formula & symmetry & theory & speed of sound (shear waves, polycrystal) [km s⁻¹] & θ_D from the mean sound velocity [K] \\
\hline
Ti2Ta2CoRu3Al8 & Fmm2 & PET-OMat-S (machine-learned potential) & 3.019 & 400.7 \\